Formula, Symmetry, Method, Result
Mg₆Pd₇Al₁₆, "Fm3̄m, no. 225", DFT-r2SCAN, reflectance (450 nm) 59 %; reflectance (550 nm) 63 %; reflectance (633 nm) 66 %; reflectance (650 nm) 67 %
C₄H₆N₄, "C2/c, no. 15", r2SCAN+rVV10, "electrons per atom (filled shells, C 2p) 2.4; band centre from the valence band top (filled shells, C 2p) -5.74 eV; electrons per atom (filled shells, H 1s) 0.5; band centre from the valence band top (filled shells, H 1s) -7.21 eV; electrons per atom (filled shells, N 2p) 3.7; band centre from the valence band top (filled shells, N 2p) -5.07 eV"
Rb₂TlUTe₄, "P2/m, no. 10", r2SCAN+rVV10, mean Bader charge (Rb) 0.78 e; mean Bader charge (Tl) 0.47 e; mean Bader charge (U) 1.78 e; mean Bader charge (Te) -0.95 e
Ac₃As₂Se, "Immm, no. 71", r2SCAN+rVV10, width of hyperbolic range 0.00 eV; mean interband ε2 from 800 to 2500 nm 0.18
ErFe4Al8, I4/mmm, DFT-r2SCAN, shear modulus 90.2 GPa; Young's modulus 217 GPa; Poisson ratio 0.20; density 5.35 g/cm³; hydrostatic bulk modulus 121 GPa; universal anisotropy index 0.28
Al₉Si₂O₁₆(BO₃), "Cm, no. 8", DFT-r2SCAN, r2SCAN gap without the coupling 5.67 eV
Rh₂SbTe, "P6̄m2, no. 187", DFT-r2SCAN, permittivity at 633 nm (ε1) -5.2; permittivity at 633 nm (ε2) 12
SrCu₂Si, "Cmcm, no. 63", DFT-r2SCAN, mean Bader basin volume (Sr) 18.4 Å³; mean Bader basin volume (Cu) 18.9 Å³; mean Bader basin volume (Si) 19.9 Å³
Zr₄AlC₂Se, "P6̄m2, no. 187", DFT-r2SCAN, nearest neighbours (Zr–C) 2.32 Å; nearest neighbours (Zr–Se) 2.78 Å; nearest neighbours (Zr–Al) 3.06 Å
Cs₂SbBr₆Cl, "Fm3̄m, no. 225", r2SCAN+rVV10, volume 36 Å³/atom
Ta3W6Mo, P21/m, DFT-r2SCAN, mean Bader charge (Ta) 0.73 e; mean Bader charge (W) -0.38 e; mean Bader charge (Mo) 0.09 e
Ba₆PtAgAu₂, "R3, no. 146", DFT-r2SCAN, volume 44 Å³/atom
Mn₆(P₃O₁₀)(P₂O₇)₂, "P2₁/m, no. 11", r2SCAN+U, mean Bader basin volume (Mn) 10.1 Å³; mean Bader basin volume (P) 2.8 Å³; mean Bader basin volume (O) 14.7 Å³
C12H9ClN2S, P-1, r2SCAN+rVV10, volume 11 Å³/atom
Pd₄AgBi, "C2/m, no. 12", DFT-r2SCAN, colour CIELAB (L*) 81; colour CIELAB (a*) 1; colour CIELAB (b*) 6; colour CIELAB (C*) 6
La2Pt4AgSb3, P-4m2, DFT-r2SCAN, density 11.4 g/cm³
Ba₂CuZnO₂Se₂, "P3m1, no. 156", DFT-r2SCAN, magnetisation 0.054 T; spin polarisation at Fermi level -63 %
AgPbMgCl₅, "C2/c, no. 15", r2SCAN+rVV10, mean Bader charge (Ag) 0.62 e; mean Bader charge (Pb) 1.37 e; mean Bader charge (Mg) 1.74 e; mean Bader charge (Cl) -0.75 e
BaAgIn2, Cmcm, DFT-r2SCAN, field gradient Vzz (Ba) 8.13 ×10²¹ V/m²; field gradient's asymmetry (Ba) 0.60; quadrupole coupling size (Ba) 46.4 MHz; highest NQR line (Ba) 24.5 MHz; field gradient Vzz (Ag) 5.17 ×10²¹ V/m²; field gradient's asymmetry (Ag) 0.33
CaLaRh₄, "F4̄3m, no. 216", DFT-r2SCAN, interband ε2 (0.5 eV) 48; interband ε2 (0.75 eV) 56; interband ε2 (1 eV) 63; interband ε2 (1.25 eV) 54; interband ε2 (1.5 eV) 40; interband ε2 (2 eV) 17
Tl₂Cu₂TiTe₄, "C222, no. 21", r2SCAN+rVV10, mean Bader charge (Tl) 0.52 e; mean Bader charge (Cu) 0.13 e; mean Bader charge (Ti) 1.44 e; mean Bader charge (Te) -0.69 e
K₂TiI₂Cl₄, "I4/mmm, no. 139", r2SCAN+rVV10, "electrons per atom (filled shells, K 3p) 6.0; band centre from the valence band top (filled shells, K 3p) -12.59 eV; electrons per atom (filled shells, Ti 3d) 2.5; electrons per atom (filled shells, I 5p) 5.4; band centre from the valence band top (filled shells, I 5p) -1.01 eV; electrons per atom (filled shells, Cl 3p) 5.5"
ZnScMo₃O₈, "Cc, no. 9", r2SCAN+U, mean Bader charge (Zn) 1.36 e; mean Bader charge (Sc) 2.14 e; mean Bader charge (Mo) 2.18 e; mean Bader charge (O) -1.26 e
Cu₂CoTeO₆, "C2/c, no. 15", r2SCAN+U, formation energy -1.0 eV/atom